Computed values

compound & symmetry & theory & volume [Å³/atom] \\
\hline
GeSbCl & Pnnm & r²SCAN+D4 & 29 \\
LiNi$_{2}$Sn$_{3}$ & P$\bar{6}$m2 & r²SCAN & 19 \\
IrBe3 & Immm & r²SCAN & 10 \\
CsAu$_{3}$ & P6/mmm & r²SCAN & 33 \\